Calculations on R3m InGaZnO4 with 11.1% of the Zn atoms replaced by W (1.4×10²¹ cm⁻³) (crystal with Ga and Zn in separate layers, periodic array of neutral dopants, at the undoped r2SCAN lattice, site symmetry m, no spin-orbit coupling) with LAK on r²SCAN geometries (remark: not checked against measurements) yield a tungsten character of the conduction band edge of 1.0 % and a spin splitting at the bottom of the conduction band (E_minority − E_majority) of 0.038 eV. With TASK on r²SCAN geometries, we obtain for β-phase Ga2O3 (C2/m) at a doping level of 3.2×10²¹ cm⁻³ (W substituting for 8.33% of the Ga atoms) (periodic array of neutral dopants, site beside 6 O, at the undoped r2SCAN lattice, site symmetry m, no spin-orbit coupling) (remark: not checked against measurements) a tungsten character of the conduction band edge of 4.5 % and a spin splitting at the bottom of the conduction band (E_minority − E_majority) of 0.095 eV. With HSE06 on r²SCAN geometries, we obtain for R3m InGaZnO4 with 25% of the In atoms replaced by W (3.1×10²¹ cm⁻³) (crystal with Ga and Zn in separate layers, periodic array of neutral dopants, at the undoped r2SCAN lattice, no spin-orbit coupling) (remark: not checked against measurements; dopant states pin the Fermi level, so the carrier count is an estimate) a tungsten character of the conduction band edge of 16 % and a spin splitting at the bottom of the conduction band (E_minority − E_majority) of -0.113 eV. With HSE06 on r²SCAN geometries, we obtain for R3m InGaZnO4 with 11.1% of the Ga atoms replaced by W (1.4×10²¹ cm⁻³) (crystal with Ga and Zn in separate layers, periodic array of neutral dopants, at the undoped r2SCAN lattice, site symmetry m, no spin-orbit coupling) (remark: not checked against measurements; another form is close in energy, and other methods may prefer it) a tungsten character of the conduction band edge of 1.2 % and a spin splitting at the bottom of the conduction band (E_minority − E_majority) of 0.033 eV. Calculations on In2O3 in the Ia-3 structure with 3.12% substitution of In by W (9.5×10²⁰ cm⁻³) (periodic array of neutral dopants, site beside 6 O, at the undoped r2SCAN lattice, site symmetry 2, no spin-orbit coupling) with r2SCAN (remark: not checked against measurements; another form is close in energy, and other methods may prefer it) yield a tungsten character of the conduction band edge of 0.9 % and a spin splitting at the bottom of the conduction band (E_minority − E_majority) of 0.023 eV.